barium titanium tin oxide (Ba2TiSnO6) (space group Fm-3m, No. 225); rigid-ion Morse (force field); V/N: 13.4 Å³/atom
Hg2Zn4S3Se3 (space group P1, No. 1), neutral sulfur self-interstitial (S_{i}), 24-atom cell, from the pure elements; PET-OMat-S (machine-learned potential); formation enthalpy: 1.51 eV
Sr2InSn intermetallic (space group P2_1/m, No. 11), calcium dopant on a strontium site (Ca_{Sr}) (next to 4 In and 3 Sn), 1 in 16; r²SCAN+D3(BJ)-ATM (remark: doubtful: it includes the strain energy of another functional's geometry); substitutional energy: 0.12 eV
yttrium manganese palladium silicide (YMnPdSi2), thin (100)-oriented layer, about 8 Å thick, with Fe for the outermost Mn; r²SCAN; net spin moment: 0.60 μ_B/atom
cadmium selenide (space group Fm-3m, No. 225), copper dopant on a cadmium site (Cu_{Cd}), 1 in 16; r²SCAN+D3(BJ)-ATM; substitutional energy: 1.67 eV
B4PAs2Sb (010) (space group Cm, No. 8), 8.5 Å film; HISS+SOC; computed energy gap: 1.52 eV
hafnium zirconium titanium oxide (HfZrTi2O8) (space group P2, No. 3); r²SCAN; average distance from Zr to its 8 nearest neighbors: 2.217 angstrom; average distance from Hf to its 8 nearest neighbors: 2.200 angstrom
ScW intermetallic (space group P4/nmm, No. 129), (101) surface, 11.8 Å film; r²SCAN; γ_surf: 2.13 J/m^2
vanadium aluminum carbide MAX phase, titanium dopant on a vanadium site (Ti_{V}), 1 in 16; MACE-MPA-0 (machine-learned potential); substitutional energy: -0.40 eV
V5Cr3 intermetallic (space group P4/mmm, No. 123); SevenNet-l3i5 (machine-learned potential); arithmetic mean of the Voigt and Reuss shear moduli: 52.55 GPa; modulus of elasticity (Hill average): 146.6 GPa; stiffness matrix element C11: 343.9 GPa; stiffness matrix element C12: 182.0 GPa; stiffness matrix element C13: 183.3 GPa; stiffness matrix element C33: 306.8 GPa
PtAu8Ag6 intermetallic (space group R-3, No. 148), neutral platinum on the gold site (Pt_{Au}) (next to 5 Ag, 7 Au and 1 Pt), 30-atom cell, from the pure elements; HSE (remark: doubtful: it includes the strain energy of another functional's geometry); formation enthalpy: 0.11 eV
yttrium manganese aluminum sulfide (YMnAlS4) (space group Imma, No. 74); HSE12 (remark: not the ground state); computed widest gap in the density of states around EF: 1.388 eV; computed gap between the highest occupied and lowest unoccupied levels: 1.388 eV; maximum site-projected spin moment: 4.618 μB
Cd3Zn2S2Te3 (100) (space group Imm2, No. 44), 6.4 Å film; r²SCAN+rVV10 (remark: doubtful: it includes the strain energy of another functional's geometry); γ_surf: 0.46 J/m^2
cesium tetrabromogallate (space group Pnma, No. 62), neutral gallium vacancy (V_{Ga}), 24-atom cell; DD-RSH-CAM (remark: doubtful); computed widest gap in the density of states around EF: 3.685 eV
NbTeSeI2 (space group C2/m), sheet, 2 layers; TASK; E_vac − E_CBM: 3.53 eV
HfSn2S2Te4 (space group Cm, No. 8); rev-vdW-DF2; N(E) within ~0.4 eV of EF: 0.450 states/eV per atom